Calculated properties

| Compound | Space group | System | Functional | Result | measured |
|---|---|---|---|---|---|
| TlKRb2Br4 | P2/m, monoclinic | - | PBEsol | wavenumber of the lowest-lying optical phonon at the Brillouin zone centre (negative if imaginary) 28.92 cm⁻¹; one-third of the trace of the high-frequency dielectric tensor 3.072; long-wavelength refractive index n∞ averaged over polarisation directions 1.753 | - |
| L12 Pd3Fe | - | +4.5% (110) biaxial strain, out-of-plane dimension fixed | HSE06 | density of states N(E) averaged over approximately EF ± 0.2 eV 0.373 states/eV per atom; spin polarization P close to the Fermi level -36.56 %; largest on-site spin moment 3.903 μ_B; E_strained − E_unstrained 63.32 meV atom⁻¹; mean in-plane stress (negative in compression) 13.78 GPa | unstrained Pd3Fe (Pm-3m): ordered moment = 2.86 μB (for Fe, ordered alloy, neutron diffraction) |
| YGaF6 | R-3 | - | LDA | V/N 13.2 Å³ per atom | - |
| AuLa2Ca | R-3m, rhombohedral | - | r2SCAN+rVV10 | density of states N(E) averaged over approximately EF ± 0.2 eV 1.279 states/eV per atom; Fermi velocity averaged over the Fermi surface 2.145 10⁵ m/s | - |